Calculated properties

BaMgAu4Zn2 (R-3m) was studied in r²SCAN, where its permittivity at 633 nm (ε1) equals -16 and its permittivity at 633 nm (ε2) equals 13.

Mg2AgAu3 (C2/m) was studied in r²SCAN, where its permittivity at 633 nm (ε1) equals -16 and its permittivity at 633 nm (ε2) equals 13.